trigonal AlGeTe3 [P-31m]
functional: r2SCAN+rVV10
remark: without LO-TO splitting
top optical phonon: 293 cm-1

tetragonal strontium silver oxide (SrAgO2) [P4/mmm]
functional: PBEsol
remark: without LO-TO splitting
top optical phonon: 564 cm-1

LaScPt2Zn [I-4m2]
functional: HSEsol
remark: without LO-TO splitting
top optical phonon: 245 cm-1

tetragonal intermetallic In2PtAg [P4/mmm]
functional: PBEsol
remark: without LO-TO splitting
top optical phonon: 160 cm-1

monoclinic Se2S [C2], (010) in-plane biaxial strain of +1%, no out-of-plane cell relaxation
functional: r2SCAN+D3(BJ)
remark: doubtful: it relaxed to a cell whose proportions differ from the given one's by over 8%; without LO-TO splitting
top optical phonon: 334 cm-1

orthorhombic zirconium ruthenium silicide (Zr2RuSi2) [Immm], [001] axis strained uniaxially by -1%
functional: r2SCAN
remark: without LO-TO splitting
top optical phonon: 429 cm-1

cubic intermetallic Mo3Cr [Pm-3n]
functional: PBEsol
remark: without LO-TO splitting
top optical phonon: 323 cm-1

Mn4CoPd [P4/mmm]
functional: PBEsol
remark: doubtful: the run may have ended in a false, metastable or unconverged electronic or spin state; without LO-TO splitting
top optical phonon: 243 cm-1